HSE06 hybrid DFT predicts that TlHg3Cd3GeSb3Se12 (R3) has a calculated bandgap energy of 2.37 eV.
HSE06 hybrid DFT gives tin monoarsenide (C2/m) a calculated bandgap energy of 0.61 eV.
G0W0 with spin-orbit coupling gives Ca2MgTe3 (P2/m) a calculated bandgap energy of 3.20 eV.
r2SCAN meta-GGA gives PdCu3Al8 (Pm-3m) a calculated bandgap energy of 0.00 eV.
r2SCAN+rVV10 predicts that CsCuTeS3 (P2_13) has a calculated bandgap energy of 2.12 eV. In the lab, CsCuTeS3 (cubic) shows a band gap of 2.15 eV.
r2SCAN meta-GGA gives Ca2Y2TeSe3 (I4/mmm) a calculated bandgap energy of 0.00 eV.
HSE06+D3 predicts that nitrosyl hexafluorophosphate (P1) has a calculated bandgap energy of 4.69 eV.
HSE06 hybrid DFT predicts that Bi2OF4 (P2_1/m) has a calculated bandgap energy of 4.67 eV.
r2SCAN+rVV10 gives InAl2Sb3 (Cc) a calculated bandgap energy of 1.33 eV.
HSE06 hybrid DFT predicts that Cs2HgCdZnSnSb4 (C222) has a calculated bandgap energy of 0.54 eV.
HSE06 hybrid DFT gives Li5BaYCdBiSb3 (P3m1) a calculated bandgap energy of 0.61 eV.
HSE06 hybrid DFT predicts that Ba2LaAs2Cl (Pmmn) has a calculated bandgap energy of 0.87 eV.